First-principles data

Formula, Case, Theory, Remark, Result
O2 molecule at an interstitial site in amorphous InGaZnO with an In:Ga:Zn ratio of 1:1:2, "cavity-adjacent position occupied in the 0 charge state by spin-triplet O2, both O atoms uncoordinated by metal", DD-PBE0, "a learned potential made the glass; not checked against measurements, and a related check on crystals missed; one site in one model", effective correlation energy U 0.05 eV
H interstitial close to the Si(001)/Si4O5N2 interface, "d = 0.9 Å into Si from interface 1, N-bonded (1) for q = +1, Si-bonded (1) for q = -1", hybrid DFT (HSE06), one site in one model; a lower state of another sort isn't counted; its depth differs with its charge; this method missed its lab check, effective correlation energy U (charge 0) -1.41 eV
interstitial H near the interface of SiO2 on the polar faces of 4H-SiC, "4.7 Å into the 4H-SiC from interface 2, the C face, (000-1), of 4H-SiC against SiO2, bonded to 1 C + 1 Si at charge +1, bonded to 3 Si at charge -1", TASK, one site in one model; the same calculation in HSE06 missed its lab check, effective correlation energy U (charge 0) -1.45 eV
N_O in amorphous In-Ga-Zn-O (In:Ga:Zn = 3:1:2), "O site, original bond lengths Ga–O 1.88 Å, Zn–O 2.01 Å, In–O 2.10 and 2.16 Å", hybrid DFT (HSE06), "a learned potential made the glass; not checked against measurements, and a related check on crystals missed; a single hole may be bound too weakly; one site in one model; may include the glass's own relaxation", effective correlation energy U -1.40 eV
a-Ga2O3:O_i, "at the position where it settles into a peroxide moiety at charge 0, one O bridging Ga atoms at 1.95 and 1.97 Å, the other bridging Ga atoms at 1.91 and 2.03 Å", DD-PBE0, "a learned potential made the glass; not checked against measurements, and a related check on crystals missed; a single hole may be bound too weakly; one site in one model", effective correlation energy U -0.57 eV
dangling bond on a twofold-coordinated N atom (two Si neighbors) close to the SiO2/Si3N4 interface, at a depth of 6.0 Å in amorphous Si3N4 from interface 2, TASK, one site in one model; the same calculation in HSE06 missed its lab check, effective correlation energy U (charge 0) 1.52 eV
interstitial H near the interface of amorphous Al2O3 on amorphous In3GaZn2O8, "0.2 Å into the amorphous Al2O3 from interface 2, bonded to 1 O at charge +1, bonded to 1 Ga at charge -1", HISS, "one site in one model; the H stays a proton, with its electrons on the stack's own atoms; the same calculation in HSE06 missed its lab check", effective correlation energy U (charge 0) -2.43 eV
an N vacancy near the interface of SiO2 on GaN(1-100), "1.8 Å into the GaN from interface 2, at a site bonded to 4 Ga", HISS, one site in one model; the defect moves or rebonds away from this site; the same calculation in HSE06 missed its lab check, effective correlation energy U (charge 0) -1.06 eV
interstitial O near the a-HfO2/a-In3GaZn2O8 interface, "d = 5.9 Å from interface 1 into a-HfO2, first shell: 2 Hf / 1 O (charge +2), 3 Hf (charge -2)", HISS, one site in one model; includes a wider rearrangement of the stack; the defect moves or rebonds away from this site; not converged with the cell's size; the same calculation in HSE06 missed its lab check, effective correlation energy U (charge +1) -3.74 eV; effective correlation energy U (charge -1) -0.72 eV
interstitial O2 in low-density a-InGaZnO4 (4.75 g/cm³), "cavity-adjacent position occupied in the 0 charge state by spin-triplet O2, both O atoms uncoordinated by metal", DFT (r2SCAN), "a learned potential made the glass; not checked against measurements, and a related check on crystals missed; one site in one model; in a larger cell the conduction band may take its electrons", effective correlation energy U 0.37 eV
interstitial oxygen in amorphous indium gallium oxide (In:Ga = 3:1), "site relaxing to an O–O peroxide dimer in the 0 charge state, with neighbors Ga at 1.95 Å and In at 2.22 Å on one end, Ga at 1.93 Å and In at 2.33 Å on the other", DD-PBE0, "a learned potential made the glass; not checked against measurements, and a related check on crystals missed; a single hole may be bound too weakly; one site in one model", effective correlation energy U -0.82 eV
amorphous indium gallium zinc oxide (In:Ga:Zn = 1:4:1 in atomic ratio) with interstitial oxygen, "site geometry at q = 0: peroxide, O(1)–Ga 1.92, 1.95 Å, O(2)–Ga 2.03 Å, O(2)–Zn 2.06 Å", HISS, "a learned potential made the glass; not checked against measurements, and a related check on crystals missed; a single hole may be bound too weakly; one site in one model", effective correlation energy U -0.67 eV
N DB with three Ga back bonds near the Al2SiO5/(0001) GaN interface, "at a depth of 1.2 Å in GaN, measured from interface 2 between its N face (000-1) and Al2SiO5", hybrid DFT (HSE06), one site in one model; this method failed its lab check on Si and SiC, effective correlation energy U (charge 0) 0.84 eV
an O vacancy near the interface of amorphous ZrO2 on amorphous SiO2, "3.1 Å into the amorphous SiO2 from interface 1, at a site bonded to 2 Si", hybrid DFT (HSE06), one site in one model; this method missed its lab check, effective correlation energy U (charge +1) -0.92 eV
N_O in amorphous Ga-Zn oxide (Ga:Zn = 1:5), at an O site with original bond lengths of 1.88 and 1.90 Å (Zn–O) and 1.98 Å (Ga–O), DD-PBE0, "a learned potential made the glass; not checked against measurements, and a related check on crystals missed; a single hole may be bound too weakly; one site in one model; includes a lasting rearrangement of the glass", effective correlation energy U -0.23 eV
N_O in amorphous In-Zn oxide (In:Zn = 1:3), "at an O site with original bond lengths of 1.93, 2.02 and 2.03 Å (Zn–O) and 2.11 Å (In–O)", HISS, "a learned potential made the glass; not checked against measurements, and a related check on crystals missed; a single hole may be bound too weakly; one site in one model", effective correlation energy U 0.12 eV